DFT results

Crystal; Space group; System; Theory; Strain energy E_s [meV/atom]; Tension-positive uniaxial stress [GPa]
ordered Zn0.5Cd0.5O; P4/mmm; under uniaxial strain of +3.6% in the [001] direction; MACE-MPA-0 (machine-learned potential); 5.525; 3.916